Computed values

With PBEsol ΔSCF on r2SCAN+rVV10 geometries, we obtain for a Hf atom (bonded to 4 N, and to O of the surface) of intact adsorbed Hf(NEt2)4 on hydroxylated m-HfO2(-111) slab with 2.3 singly coordinated and 2.3 bridge-bonded OH groups per nm² of surface (coverage 0.57 × 10¹⁴ cm⁻²) (remark: its lab check passed, but had no case like this; its calibration, in a metal, may not carry over; at best metastable, as a reacted form is lower; less sure for a transition metal in a compound) a core-level Hf 4f7/2 binding energy (from the vacuum level of the adsorbate-free surface, calibrated to one measured line) of 19.59 eV.